DFT results

Calculations on AlCo₅MoPt [Amm2] with GGA-PBEsol yield a lattice constant a of 4.056 Å, a b-axis length of 5.249 Å, a lattice parameter c of 8.788 Å, a D_calc of 10.88 g/cm^3 and an average nearest-neighbor distance ⟨dNN⟩ of 2.489 Å. Calculations on MoNb₂S₈Zr [Imm2] with rev-vdW-DF2 yield a theoretical band gap of 0.0 eV.